{"formula": "orthorhombic ordered AlP₀.₈₇₅As₀.₁₂₅", "sg": "Amm2", "case": "Pb_Al center (site 6 of 6), 1 in 16", "xc": "r2SCAN", "a-axis length [Å]": 3.927, "unit-cell parameter b [Å]": 7.839, "lattice parameter c [Å]": 22.20, "average nearest-neighbor distance at the 4-coordinate dopant site [Å]": 2.677, "change in cell volume per atom [%]": 2.526}
{"formula": "monoclinic ScHf₂Cu₉", "sg": "C2/m", "case": "Au_Cu center (site 3 of 3), 1 in 27", "xc": "r2SCAN", "a-axis length [Å]": 8.607, "unit-cell parameter b [Å]": 4.900, "lattice parameter c [Å]": 8.602, "average nearest-neighbor distance at the 7-coordinate dopant site [Å]": 2.568, "change in cell volume per atom [%]": 1.396}
{"formula": "alpha-copper indium diselenide", "case": "Be_Cu center, 10% Be", "xc": "r2SCAN", "a-axis length [Å]": 5.796, "lattice parameter c [Å]": 11.70, "average nearest-neighbor distance at the 4-coordinate dopant site [Å]": 2.287, "change in cell volume per atom [%]": -0.009}
{"formula": "SnGe7", "sg": "Pm", "xc": "r2SCAN", "a-axis length [Å]": 7.088, "unit-cell parameter b [Å]": 4.086, "lattice parameter c [Å]": 13.43, "angle β between the conventional lattice vectors a and c [deg]": 90.01}
{"formula": "monoclinic Ba₃Pt₇Ga₂", "sg": "C2/m", "case": "Al_Pt center (6-fold site), 1 in 21", "xc": "r2SCAN", "a-axis length [Å]": 10.01, "unit-cell parameter b [Å]": 5.776, "lattice parameter c [Å]": 9.101, "average nearest-neighbor distance at the 6-coordinate dopant site [Å]": 2.737, "change in cell volume per atom [%]": -0.042}
{"formula": "orthorhombic germanium diselenide", "sg": "Fdd2", "xc": "PBEsol", "a-axis length [Å]": 12.41, "unit-cell parameter b [Å]": 23.57, "lattice parameter c [Å]": 7.100, "mass density [g cm⁻³]": 4.425, "nearest-neighbor distance averaged over all atoms [Å]": 2.374, "mean bond length at the Ge site for 4-fold coordination [Å]": 2.379, "experiment": "GeSe2 (amorphous): density 4.16 g/cm³ (293 K)"}
{"formula": "monoclinic Pd₇InSb₂As₂", "sg": "C2/m", "xc": "r2SCAN", "a-axis length [Å]": 5.531, "unit-cell parameter b [Å]": 5.529, "lattice parameter c [Å]": 15.45, "mass density [g cm⁻³]": 8.955, "nearest-neighbor distance averaged over all atoms [Å]": 2.536, "angle β between the conventional lattice vectors a and c [deg]": 100.3}
{"formula": "monoclinic ordered In₀.₈Ga₀.₂Te₀.₆Se₀.₄", "sg": "C2/m", "xc": "r2SCAN", "a-axis length [Å]": 7.355, "unit-cell parameter b [Å]": 4.246, "lattice parameter c [Å]": 17.61}
{"formula": "tetragonal La₂Rh₃ZnP₄", "sg": "P4̄m2", "xc": "r2SCAN", "a-axis length [Å]": 4.226, "lattice parameter c [Å]": 9.662}
{"formula": "monoclinic Ag₂HgSiS₂Se₂", "sg": "C2", "case": "Te_Se center, 1 in 8", "xc": "r2SCAN", "a-axis length [Å]": 13.02, "unit-cell parameter b [Å]": 5.717, "lattice parameter c [Å]": 5.751, "avg. dopant–NN distance [Å]": 2.525, "change in cell volume per atom [%]": 1.151}
{"formula": "ScCo", "sg": "Pm-3m", "case": "Ti substituting for Sc, 1 in 16", "xc": "r2SCAN", "remark": "doubtful", "a-axis length [Å]": 3.124, "average nearest-neighbor distance at the 8-coordinate dopant site [Å]": 2.627, "change in cell volume per atom [%]": -0.803}
{"formula": "tetragonal ScNbGe", "sg": "I4/mmm", "xc": "r2SCAN", "a-axis length [Å]": 3.895, "lattice parameter c [Å]": 14.93, "mass density [g cm⁻³]": 6.175, "nearest-neighbor distance averaged over all atoms [Å]": 2.792, "minimum atomic pair distance r_min [Å]": 2.754}